DFT results

CoNiAl2 [#123] by GGA-PBEsol -> density of states N(E) averaged over approximately E_F ± 0.2 eV 0.505 states/eV per atom, average Fermi velocity 4.503 10⁵ m/s, spin polarization near the Fermi level 15.34 %, maximum atom-resolved spin moment 0.460 μB
Ag [#225], (001) surface plane, film 6.1 angstroms in thickness by GGA-PBEsol -> density of states N(E) averaged over approximately E_F ± 0.2 eV 0.343 states/eV per atom
Fe2CoNi [#123] by DFT-LDA -> density of states N(E) averaged over approximately E_F ± 0.2 eV 1.281 states/eV per atom, average Fermi velocity 2.232 10⁵ m/s, spin polarization near the Fermi level -75.28 %, maximum atom-resolved spin moment 2.581 μB
CoCu [P63/mmc] by GGA-PBEsol -> density of states N(E) averaged over approximately E_F ± 0.2 eV 1.025 states/eV per atom, spin polarization near the Fermi level -65.37 %, maximum atom-resolved spin moment 1.550 μB, VRH shear modulus G 73.25 GPa, E_VRH 194.6 GPa, elastic constant C11 320.3 GPa
TiTaSi2 [#71] by DFT-LDA -> density of states N(E) averaged over approximately E_F ± 0.2 eV 0.484 states/eV per atom, average Fermi velocity 5.502 10⁵ m/s
rutile MoO2, (100) surface plane, film 4.7 angstroms in thickness by GGA-PBE -> density of states N(E) averaged over approximately E_F ± 0.2 eV 0.709 states/eV per atom, spin polarization near the Fermi level -1.69 %, maximum atom-resolved spin moment 1.301 μB
AuCu3-type ScIn3 [Pm-3m], (111) surface, 10.3 Å film by revPBE -> density of states N(E) averaged over approximately E_F ± 0.2 eV 0.541 states/eV per atom
hcp Mg, (10-10) surface plane, film 16.5 angstroms in thickness by LDA (VWN) -> density of states N(E) averaged over approximately E_F ± 0.2 eV 0.497 states/eV per atom
V2MnFe [#123], (110) surface plane, film 8.0 angstroms in thickness by r2SCAN meta-GGA (remark: doubtful) -> density of states N(E) averaged over approximately E_F ± 0.2 eV 0.856 states/eV per atom
NbReSi [#189], (10-10) surface plane, film 5.9 angstroms in thickness by r2SCAN meta-GGA -> density of states N(E) averaged over approximately E_F ± 0.2 eV 0.867 states/eV per atom
TiWC [#156] by DFT-LDA -> density of states N(E) averaged over approximately E_F ± 0.2 eV 0.374 states/eV per atom, average Fermi velocity 2.150 10⁵ m/s
dhcp Al [P63/mmc], (0001) surface, 6.9 Å film by PBE+D3 (remark: doubtful) -> density of states N(E) averaged over approximately E_F ± 0.2 eV 0.314 states/eV per atom
HfTi5N6 [#12], (100) surface plane, film 9.0 angstroms in thickness by GGA-PBE -> density of states N(E) averaged over approximately E_F ± 0.2 eV 0.339 states/eV per atom
InBP2 [#156] by GGA-PBE -> density of states N(E) averaged over approximately E_F ± 0.2 eV 0.104 states/eV per atom
L11 PtPd [#166], (11-20) surface plane, film 5.6 angstroms in thickness by DFT-LDA -> density of states N(E) averaged over approximately E_F ± 0.2 eV 2.039 states/eV per atom
FePtPd2Ni2 [#5], (100) surface plane, film 4.3 angstroms in thickness by r2SCAN meta-GGA -> density of states N(E) averaged over approximately E_F ± 0.2 eV 0.805 states/eV per atom, spin polarization near the Fermi level -53.71 %, maximum atom-resolved spin moment 3.372 μB
PtTe2, (10-10) thin film, approx. thickness 14 Å, Se instead of the outermost Te by GGA-PBE -> density of states N(E) averaged over approximately E_F ± 0.2 eV 0.437 states/eV per atom
Fe2CoPd [#123] by r2SCAN meta-GGA -> density of states N(E) averaged over approximately E_F ± 0.2 eV 0.398 states/eV per atom, average Fermi velocity 5.212 10⁵ m/s, spin polarization near the Fermi level -40.94 %, maximum atom-resolved spin moment 3.179 μB
L12-ordered Fe3Pt, (111) surface plane, film 6.4 angstroms in thickness by WC -> density of states N(E) averaged over approximately E_F ± 0.2 eV 1.284 states/eV per atom, spin polarization near the Fermi level -59.55 %, maximum atom-resolved spin moment 2.715 μB
TiNbO4 [#65], (100) surface plane, film 13.2 angstroms in thickness by GGA-PBEsol -> density of states N(E) averaged over approximately E_F ± 0.2 eV 0.475 states/eV per atom
CrNb2CN2 [#44], (010) surface plane, film 8.6 angstroms in thickness by DFT-LDA -> density of states N(E) averaged over approximately E_F ± 0.2 eV 0.583 states/eV per atom, spin polarization near the Fermi level 12.74 %, maximum atom-resolved spin moment 2.913 μB
TaN, (11-20) thin film, approx. thickness 7 Å, W instead of the outermost Ta by RPBE -> density of states N(E) averaged over approximately E_F ± 0.2 eV 0.520 states/eV per atom
1T-TiSe2 [P-3m1], sheet, 2 layers by GGA-PBEsol -> density of states N(E) averaged over approximately E_F ± 0.2 eV 0.284 states/eV per atom
Si2CGe [Pmn21] by rSCAN -> density of states N(E) averaged over approximately E_F ± 0.2 eV 0.112 states/eV per atom
YCl [#166] by vdW-DF-cx -> density of states N(E) averaged over approximately E_F ± 0.2 eV 1.809 states/eV per atom, average Fermi velocity 0.867 10⁵ m/s
NiAl3 [#12], (010) surface plane, film 4.2 angstroms in thickness by WC -> density of states N(E) averaged over approximately E_F ± 0.2 eV 0.489 states/eV per atom
LaRhGe3 [#107], (100) surface plane, film 8.9 angstroms in thickness by r2SCAN meta-GGA -> density of states N(E) averaged over approximately E_F ± 0.2 eV 0.468 states/eV per atom
RuCo5 [C2/m], (100) surface, 18.3 Å film by GGA-PBEsol (remark: doubtful) -> density of states N(E) averaged over approximately E_F ± 0.2 eV 1.429 states/eV per atom, spin polarization near the Fermi level -22.37 %
TiCd [#129], (100) surface plane, film 5.7 angstroms in thickness by GGA-PBEsol -> density of states N(E) averaged over approximately E_F ± 0.2 eV 1.222 states/eV per atom
MnPtSb [F-43m], (110) surface, 4.4 Å film by BLYP -> density of states N(E) averaged over approximately E_F ± 0.2 eV 0.695 states/eV per atom, spin polarization near the Fermi level 57.77 %, maximum atom-resolved spin moment 3.903 μB
V2PAsS6 [Cm], sheet, 1 layer by DFT-LDA -> density of states N(E) averaged over approximately E_F ± 0.2 eV 0.548 states/eV per atom, spin polarization near the Fermi level 99.57 %, maximum atom-resolved spin moment 2.107 μB
ThHg2, (11-20) thin film, approx. thickness 7 Å, Cd instead of the outermost Hg by r2SCAN+SOC -> density of states N(E) averaged over approximately E_F ± 0.2 eV 0.949 states/eV per atom